Computed values

According to PBE, InCu7O4 (R-3m, no. 166) (external pressure of 4 GPa) has a unit-cell parameter a of 6.209 Å, a c-axis lattice parameter of 14.82 Å, a crystallographic density Dx of 6.280 g cm⁻³, an avg. NN distance rNN of 1.901 Å, a distance from copper to the closest atom in its first coordination shell of 1.796 Å and a distance from copper to the furthest atom in its first coordination sphere of 1.896 Å.

According to PBEsol, MgGeN2 (R3m) has a unit-cell parameter a of 3.200 Å, a c-axis lattice parameter of 16.20 Å, a crystallographic density Dx of 4.334 g cm⁻³, an avg. NN distance rNN of 1.876 Å, a distance from magnesium to the closest atom in its first coordination shell of 1.992 Å and a distance from magnesium to the furthest atom in its first coordination sphere of 2.142 Å. Experimentally, MgGeN2 (Pna21) has a density of 4.41 g/cm³ (X-ray density, X-ray powder diffraction).